LaMn12 (space group I4/mmm), neutral Mn vacancy (10-fold site), 26-atom cell by PBEsol (remark: doubtful) -> mean outward shift of the defect site's first shell of neighbours -0.046 Å, largest shift of a host atom 0.158 Å
intermetallic RhNiZn2 (space group No. 123), neutral Zn antisite on the Rh site, periodic cell with 32 atoms by PBEsol -> density of states within about 0.4 eV of the Fermi level 0.340 states/eV per atom
intermetallic La4Ni3Bi8 (space group No. 115), Pb atom occupying a Bi lattice site (site 2 of 4), substitution level 1/16 by r²SCAN -> lattice constant a 4.579 Å, lattice constant c 19.97 Å, mean distance from the doped site to its 8 nearest neighbours 3.393 Å, change in volume per atom -0.076 %
intermetallic Ti3TaNb(110) slab (space group No. 12), thickness t = 9.6 Å by r²SCAN -> work function 3.7 eV